| compound | symmetry | case | method | remark | result |
|---|---|---|---|---|---|
| 3C-silicon carbide | F-43m, No. 216 | Zn<sub>Si</sub> defect, total spin moment of 1 μB in the -1 charge state and 0 μB in the -2 charge state | DD-r2SCAN | such values missed their lab check | emission FWHM at 0 K for electron capture in charge state -1 0.40 eV; spectral width of the emission at T = 0 K (h⁺ capture, initial q = -2) 0.34 eV |
| baddeleyite-type hafnium oxide | - | nearest-neighbor La<sub>Hf</sub>–C<sub>O</sub> pair, O site with Hf coordination number 4 and average bond distance 2.20 Å, supercell moment 0 μB for charge -1, 1 μB for charge -2, metastable atomic arrangement for charge -1 | DD-r2SCAN | a lower electronic state was found; the host also self-traps holes; such values missed their lab check | spectral width of the emission at T = 0 K (h⁺ capture, initial q = -2) 0.47 eV |
| diamond cubic silicon | - | nearest-neighbor F<sub>i</sub>–Pt<sub>Si</sub> pair, net magnetization 1 μB (q = 0), 0 μB (q = -1), metastable geometry for q = 0 | HISS | such values missed their lab check | emission FWHM at 0 K for electron capture in charge state 0 0.13 eV; spectral width of the emission at T = 0 K (h⁺ capture, initial q = -1) 0.11 eV |